DFT results

| Crystal | System | Theory | Remark | Result |
|---|---|---|---|---|
| clean TiN(100) surface | reaction RuCpEt(CO)2 → Ru(C5H5)Et(CO)* + CO* (RuCpEt(CO)2 = dicarbonyl(cyclopentadienyl)(ethyl)ruthenium) at a full inhibitor layer of acetylacetone (enol) (bound by Hacac → C5H7O2* + ½ H2; 3.4 per nm²), less one molecule per cell,, 1.78 nm² cell | optB88-vdW//r²SCAN+rVV10 | not checked against measurements; its electronic state is in doubt | final-state energy with products adsorbed, relative to reactants at infinite separation 0.64 eV |
| amorphous HfO2 surface with an OH density of 6.7 nm⁻² | reaction [C5H9O2]* + HfCl4 → Cl* + [C5H9O2]HfCl3* at a full inhibitor layer of pivalic acid (bound by tBuCOOH + OH* → C5H9O2* + H2O; 3.3 per nm²), less one molecule per cell,, 1.19 nm² cell | optB88-vdW//r²SCAN+rVV10 | not checked against measurements; in the adsorbed product the ligand only bridges to the surface; one patch of a glass that a learned potential made | final-state energy with products adsorbed, relative to reactants at infinite separation -2.26 eV |
| pristine Ge(100) with tilted dimers in a p(2×2) arrangement | reaction Si3H8 → SiH2(SiH3)* + SiH3*, 1.28 nm² cell | r²SCAN+rVV10 | not checked against measurements | final-state energy with products adsorbed, relative to reactants at infinite separation -2.10 eV |
| bare tetragonal W2N(001), β-Mo2N-type | reaction Ru(EtCp)2 → C14H17Ru* + H* (by C-H scission, on the surface's metal atoms; Ru(EtCp)2 = bis(ethylcyclopentadienyl)ruthenium), 1.46 nm² cell | RPBE//r²SCAN+rVV10 | not checked against measurements; its electronic state is in doubt; the slab has a lower form | reaction energy before product desorption, relative to the separated reactants, with the surface annealed -0.80 eV |
| bare TiC(100) | reaction Ru(tmm)(CO)3 → C7H5O3Ru* + H* (by C-H scission; Ru(tmm)(CO)3 = tricarbonyl(trimethylenemethane)ruthenium), 1.21 nm² cell | rev-vdW-DF2//r²SCAN+rVV10 | not checked against measurements | reaction energy before product desorption, relative to the separated reactants, with the surface annealed -0.15 eV |
| clean molybdenum (110) surface | reaction MoF6 → MoF4* + F* + F* at a full inhibitor layer of bis(dimethylamino)dimethylsilane (bound by SiMe2(NMe2)2 → SiC6H17N2* + ½ H2; 2.0 per nm²), 1.54 nm² cell | r²SCAN+rVV10 | not checked against measurements; the inhibitors move aside, over an unknown barrier | final-state energy with products adsorbed, relative to reactants at infinite separation -4.50 eV |
| H/Si(110) (1 H on each first-layer Si) | reaction MoCl5 → MoCl5* (in which the surface's Si-Si bond parts), 1.25 nm² cell | rev-vdW-DF2//r²SCAN+rVV10 | not checked against measurements | final-state energy with products adsorbed, relative to reactants at infinite separation 0.26 eV |
| methylated amorphous SiO2 (a model of SiOCH), with 2.8 Si-CH3 and 1.4 OH per nm², carrying the product of O-H* + Mo(cht)(CO)3 → O-Mo(CO)3(cht·H)* | reaction Mo(CO)3(cht·H)* + H2 → MoH(CO)3* + cht·H2, 1.45 nm² cell | rev-vdW-DF2//r²SCAN+rVV10 | not checked against measurements; one patch of a glass that a learned potential made; the precursor's own reaction is doubtful; the slab may have a lower form | final-state energy with products adsorbed, relative to reactants at infinite separation -0.19 eV; reaction energy from the separated reactants to the separated products 0.79 eV; reaction energy from the separated reactants to the separated products, with the surface annealed 0.56 eV; energy cost of desorbing the volatile by-product 0.98 eV |
| amorphous InGaZnO4 with 6.9 OH per nm² | reaction O-H* + Hf(MeCp)2Me(OMe) → O-Hf(MeCp)2(OMe)* + CH4 (Hf(MeCp)2Me(OMe) = methoxo(methyl)bis(methylcyclopentadienyl)hafnium), 1.16 nm² cell | ωB97M-V//r²SCAN+rVV10 | not checked against measurements; one patch of a glass that a learned potential made; the slab has a lower form | final-state energy with products adsorbed, relative to reactants at infinite separation -2.64 eV; reaction energy from the separated reactants to the separated products -2.51 eV; energy cost of desorbing the volatile by-product 0.13 eV |
| amorphous MoO3 with 4.1 OH per nm² (a model of molybdenum's native oxide) | reaction [C2H3O2]* + MoCl5 → Cl* + [C2H3O2]MoCl4* at a full inhibitor layer of acetic acid (bound by AcOH + OH* → C2H3O2* + H2O; 4.1 per nm²), 1.46 nm² cell | optB88-vdW//r²SCAN+rVV10 | not checked against measurements; a structure isn't fully relaxed; one patch of a glass that a learned potential made; the reference layer relaxed to a lower form | final-state energy with products adsorbed, relative to reactants at infinite separation -1.09 eV |
| clean ruthenium (0001) surface | reaction Ru(tmm)(CO)3 → Ru(tmm)(CO)2* + CO* (Ru(tmm)(CO)3 = tricarbonyl(trimethylenemethane)ruthenium) at a full inhibitor layer of benzoic acid (bound by PhCOOH → C7H5O2* + ½ H2; 1.9 per nm²), 1.57 nm² cell | optB88-vdW//r²SCAN+rVV10 | not checked against measurements; the inhibitors move aside, over an unknown barrier | final-state energy with products adsorbed, relative to reactants at infinite separation -0.81 eV |
| bare cubic TaN(100), distorted | reaction [C4H9O3P]H* + HfCl4 → [C4H9O3P]HfCl3* + HCl at a full inhibitor layer of butylphosphonic acid (bound by BuPO3H2 → PC4H10O3* + ½ H2; 5.2 per nm²), less one molecule per cell,, 1.54 nm² cell | r²SCAN+rVV10 | not checked against measurements; the ideal slab's distortion is peculiar to this cell; the reference layer relaxed to a lower form | reaction energy from the separated reactants to the separated products 0.60 eV |
| amorphous Al2O3 surface with an OH density of 7.2 nm⁻² | reaction O-H* + MoO2Cl2 → O-MoO2Cl* + HCl at a full inhibitor layer of butylsilane (bound by SiH3(nBu) + H* → SiC4H11* + H2; 2.7 per nm²), less one molecule per cell,, 1.11 nm² cell | optB88-vdW//r²SCAN+rVV10 | not checked against measurements; one patch of a glass that a learned potential made; the slab has a lower form | final-state energy with products adsorbed, relative to reactants at infinite separation -0.55 eV |
| hydroxylated monoclinic ZrO2 (-111) surface with a bridging OH density of 4.5 nm⁻² | reaction O-H* + Ru(tmm)(CO)3 → O-Ru(CO)3(tmm·H)* (Ru(tmm)(CO)3 = tricarbonyl(trimethylenemethane)ruthenium) at a full inhibitor layer of ethanol (bound by EtOH + OH* → C2H5O* + H2O; 4.5 per nm²), less one molecule per cell,, 1.33 nm² cell | HSE06-D3(BJ)//r²SCAN+rVV10 | not checked against measurements; other bonds change too | final-state energy with products adsorbed, relative to reactants at infinite separation -1.19 eV |
| wurtzite CoO(0001) with 5.7 bridging OH per nm² (a model of native cobalt oxide) | reaction [C4H9O3P]* + MoCl5 → Cl* + [C4H9O3P]MoCl4* at a full inhibitor layer of butylphosphonic acid (bound by BuPO3H2 → PC4H10O3* + H*; 2.8 per nm²), less one molecule per cell,, 1.40 nm² cell | r²SCAN+rVV10 | not checked against measurements; an electron may have moved between the precursor and the surface; in the adsorbed product the ligand only bridges to the surface; the reference layer relaxed to a lower form | final-state energy with products adsorbed, relative to reactants at infinite separation -2.29 eV |
| β-Si3N4(0001) with 6.0 OH and 6.0 NH per nm², carrying the product of O-H* + RuCpEt(CO)2 → O-Ru(C5H5)(CO)2* + C2H6 | reaction Ru(C5H5)(CO)2* + H2 → RuH(CO)2* + CpH, 1.50 nm² cell | HSE06-D3(BJ)//r²SCAN+rVV10 | not checked against measurements; the slab has a lower form | final-state energy with products adsorbed, relative to reactants at infinite separation 0.24 eV; reaction energy from the separated reactants to the separated products 1.48 eV; reaction energy from the separated reactants to the separated products, with the surface annealed 1.16 eV; energy cost of desorbing the volatile by-product 1.24 eV |